Computed values

Calculations on the neutral W vacancy (V_W) (next to 8 W) in Mo2W5Ta [I4/mmm, no. 139] (vs. pure elements, 32 atoms/cell) with HSE06 (remark: doubtful: it includes the strain energy of another functional's geometry) yield a defect formation enthalpy ΔH_f of 5.05 eV. With SevenNet-l3i5 (machine-learned potential), we obtain for RuNi3GeSi3 [R3] a V/N of 12.4 A^3/atom. Calculations on a film with its surfaces parallel to the (010) planes of Ag3O4 (thickness ~9 Å, C replacing the outermost O atoms) with PBEsol yield a WF of 4.46 eV. Calculations on PtLi2Na2O4 [Cm, no. 8] with MACE-MPA-0 (machine-learned potential) yield a V/N of 12.7 A^3/atom. With LDA, we obtain for the (0001) surface of CdO [P63/mmc] (9.5 Å film) a conduction band minimum below the vacuum level of 5.39 eV. Calculations on neutral N in an interstitial position (N_i) in Nb5B2As [Fmmm, no. 69] (vs. pure elements, 32 atoms/cell) with BEEF-vdW (remark: doubtful: it includes the strain energy of another functional's geometry) yield a defect formation enthalpy ΔH_f of 0.02 eV. Calculations on ordered FeSbSe0.75S0.25 [P1, no. 1] with PBEsol yield a mixing enthalpy with respect to P21/c FeSbSe and P21/c FeSbS of 7.677 meV per atom. Calculations on Sb substituting for S (site 2 of 3) in CaPS3 [P21/c] (1 in 24) with TASK (remark: doubtful: differences from other cells or methods may come from unequal k-meshes, smearings or other settings) yield a maximum atom-resolved spin moment of 0.343 μB. With r²SCAN+D3(BJ)-ATM, we obtain for LiPoO2Br [P2_1/m, no. 11] a formation energy from the elements of -1.44 eV atom⁻¹. Calculations on the (11-20) surface plane of Al2Ga2N3P [R3m, no. 160] (film thickness 6.5 Å) with HSE06 (remark: doubtful: it includes the strain energy of another functional's geometry) yield an E_surf of 0.94 J m⁻². With TPSS, we obtain for a neutral Zr antisite on the Hf site (Zr_Hf) in ordered Hf0.5Zr1.5SnN [P3m1, no. 156] (32 atoms per supercell) (remark: doubtful) a N(E) within ~0.4 eV of E_F of 0.475 states/eV per atom. With rVV10, we obtain for a neutral S vacancy (site 5 of 5) in Hf2Zr2TaS10 [P-3m1] (45-atom cell, from the pure elements) a defect formation enthalpy ΔH_f of 4.09 eV. Calculations on the neutral Ag vacancy (V_Ag) (13-fold site) in Ag3ScCa2 [P4/mmm, no. 123] (24 atoms per supercell) with r2SCAN yield a mean radial displacement of the defect's first coordination shell (positive outward) of -0.001 Å and a maximum host-atom displacement of 0.017 Å. With r2SCAN, we obtain for the (110) surface of MgYPdAg [F-43m] (7.2 Å film) an average nearest-neighbor distance ⟨d_NN⟩ of 2.820 Å, a film thickness t from the outermost nuclear positions of 5.292 Å and a minimum nearest-neighbour distance of 2.754 Å. With r2SCAN, we obtain for a substitutional Nb impurity at the Hf site (Nb_Hf) in TiHf2GeO8 [P2/m, no. 10] (1 out of 4) (remark: doubtful: the moment doesn't fit the electron count, so bands are partly filled on this k-mesh) a calculated widest gap in the density of states around E_F of 2.121 eV and a calculated highest occupied to lowest unoccupied eigenvalue gap of 0.000 eV. Calculations on a substitutional Si impurity at the O site (Si_O) (6-fold site) in hexagonal La2O3 [P-3m1, no. 164] (1 out of 18) with r2SCAN yield a substitution energy of 8.84 eV. Calculations on the neutral Fe vacancy (V_Fe) (next to 6 Co and 2 Ni) in NiCo3Fe4 [Pmmm, no. 47] (vs. pure elements, 32 atoms/cell) with MACE-MPA-0 (machine-learned potential) yield a defect formation enthalpy ΔH_f of 1.70 eV. With PBEsol, we obtain for ordered Mg0.2Zn0.1Hg0.7S0.6Se0.4 [C2, no. 5] a V/N of 25.6 A^3/atom. Calculations on ordered InP0.8Sb0.2 [Cm, no. 8] with HSE06 yield a lattice parameter a of 14.12 Å, a unit cell dimension b of 4.262 Å, a unit-cell parameter c of 10.44 Å, a calculated density of 4.980 g cm⁻³, an average nearest-neighbor distance ⟨d_NN⟩ of 2.579 Å and a conventional-cell β of 119.5 deg. Calculations on PdTe5 [P2/m] with PET-OMat-S (machine-learned potential) yield a formation energy from the elements of -0.16 eV atom⁻¹. Calculations on a substitutional Bi impurity at the Zn site (Bi_Zn) (site 1 of 2) in ordered Mg0.25Cd0.25Zn0.5Se [P3m1, no. 156] (1 out of 8) with r²SCAN+D4 (remark: doubtful: the moment doesn't fit the electron count, so bands are partly filled on this k-mesh) yield a net μ_spin per cell of 0.889 μB and a maximum atom-resolved spin moment of 0.296 μB. Calculations on a substitutional Al impurity at the Ge site (Al_Ge) (site 5 of 5) in GeC [P3m1, no. 156] (1 out of 15) with LDA (remark: doubtful: it includes the strain energy of another functional's geometry) yield a substitution energy of 0.12 eV. With r²SCAN+D4, we obtain for Zn3GaO4 [I-42m] a N(E) within ~0.4 eV of E_F of 0.099 states/eV per atom. Calculations on Mg substituting for Sc in ScRh3B4 [P63/m] (1 in 4) with HSE06 yield a substitution energy of 2.23 eV. Calculations on WMg3N3 [Cmcm, no. 63] with PBEsol yield a N(E) within ~0.4 eV of E_F of 0.061 states/eV per atom. With HSEsol, we obtain for a two-dimensional structure of PtSn2Se6 [R-3, no. 148] (2 ML) a calculated direct gap E_g,dir of 1.898 eV and a directional harmonic mean hole mass ⟨1/m_h*⟩⁻¹ of 1.313 m_e. With r2SCAN, we obtain for a (001) film of Co2Pt (about 11 Å thick, with Rh for the outermost Co) a maximum atom-resolved spin moment of 2.097 μB. With PBEsol, we obtain for ordered FeSi0.75Ge0.25 [Im-3m, no. 229] a V/N of 10.7 A^3/atom. With MACE-MPA-0 (machine-learned potential), we obtain for the (001) surface plane of Cu2Ti3O [P4_132, no. 213] (film thickness 8.3 Å) an E_surf of 1.92 J m⁻². Calculations on Ag2Ga2Te3Se [Fmm2] with r2SCAN yield a calculated density of 5.820 g cm⁻³, an average nearest-neighbor distance ⟨d_NN⟩ of 2.583 Å, a lattice parameter a of 8.407 Å, a unit cell dimension b of 8.553 Å, a unit-cell parameter c of 12.97 Å and an average bond length from Te to its 4 closest atoms of 2.711 Å. With HSE06, we obtain for ScAuAg [P4/nmm] (remark: doubtful: it includes the strain energy of another functional's geometry) a formation energy from the elements of -0.62 eV atom⁻¹. Calculations on the neutral Ga vacancy (V_Ga) (site 3 of 3) in Al3Ga3NAs5 [Pm, no. 6] (24 atoms per supercell) with HISS yield a N(E) within ~0.4 eV of E_F of 0.243 states/eV per atom.